Computed values

## thermal-mode ALD W on W(110) (precursor: WOCl4, co-reactant: HCOOH), doses: 10 Pa for 2 s then 100 Pa for 10 s, with 5 s purges
a mean-field microkinetic model on r²SCAN+rVV10//rev-vdW-DF2 (worse than guessing on published processes) results
remark: this model missed its lab check; saturation is unsure, as dense layers rebuild the surface; no growth of W, with solid C favoured; that may be false, as this functional puts deposition too far uphill; the outcome rests on a by-product's vapour pressure, which is very unsure
net growth per cycle (GPC) of W at 100 °C: 0.047 atoms/nm²